DFT results

Within a mean-field microkinetic model on r²SCAN+rVV10//rev-vdW-DF2 (worse than guessing on published processes), thermal ALD of Ru on Ru(0001) from Ru(PhEt)(chd), then O2, then NH3 (doses: 10 Pa for 2 s then 100 Pa for 10 s then 100 Pa for 10 s, with 5 s purges, PhEt: ethylbenzene, chd: 1,3-cyclohexadiene) (remark: this model missed its lab check; the model has no sink for the precursor's carbon, so any that stays limits growth) is found to have an ALD window start temperature (temperature scan 50 to 400 °C) of 375 °C.
Within a mean-field microkinetic model on r²SCAN+rVV10//rev-vdW-DF2 (worse than guessing on published processes), thermal ALD of Rh on Rh(211) from Rh(CH2CHCH2)3, then O3 (doses: 10 Pa for 2 s then 100 Pa for 10 s, with 5 s purges) (remark: this model missed its lab check; every site acts as a step edge in the model; the precursor already loosens a ligand as it lands; the model has no sink for the precursor's carbon, so any that stays limits growth; saturation is unsure, as dense layers rebuild the surface; the slab's lower magnetic state isn't used) is found to have an ALD window start temperature (temperature scan 50 to 400 °C) of 225 °C.
Within a mean-field microkinetic model on rev-vdW-DF2 (worse than guessing on published processes), the thermal Ir ALD process (precursor: Ir(C2H4)2(C5H5), reactant: N2H4, substrate: Ir(211)) (doses: 10 Pa for 2 s then 100 Pa for 10 s, with 5 s purges) (remark: this model missed its lab check; every site acts as a step edge in the model; the precursor already loosens a ligand as it lands; the model has no sink for the precursor's carbon, so any that stays limits growth; rests on which adsorbates are assumed to crowd each other; the precursor may go on decomposing, so the real window may end far lower; the film may be impure) is found to have an ALD window start temperature (temperature scan 50 to 400 °C) of 350 °C.
Within a mean-field microkinetic model on rev-vdW-DF2 (worse than guessing on published processes), thermal atomic layer deposition of Mo on Mo(110) using MoOF4, CH3CH2I and H2, pulsed in that order (doses: 10 Pa for 2 s then 100 Pa for 10 s then 100 Pa for 10 s, with 5 s purges) (remark: this model missed its lab check; saturation is unsure, as dense layers rebuild the surface; the precursor may go on decomposing, so the real window may end far lower; the film may be impure; by-products leave only because the model's crowding weakens their binding) is found to have an ALD window start temperature (temperature scan 50 to 400 °C) of 300 °C and a top of the ALD temperature window over a 50 to 400 °C sweep of 350 °C.
Within a mean-field microkinetic model on rev-vdW-DF2 (worse than guessing on published processes), thermal atomic layer deposition of RhSi from Rh(CH2CHCH2)3, SiH4 and H2, in that order, on the silicon-terminated RhSi(011) surface (MnP structure, b < a < c) (doses: 10 Pa for 2 s then 100 Pa for 10 s then 100 Pa for 10 s, with 5 s purges) (remark: this model missed its lab check; depends on steps whose barriers are unknown; growth from the precursor alone may be false; the precursor already loosens a ligand as it lands; the model has no sink for the precursor's carbon, so any that stays limits growth; the precursor may go on decomposing, so the real window may end far lower; the film may be impure) is found to have an ALD window start temperature (temperature scan 50 to 400 °C) of 100 °C.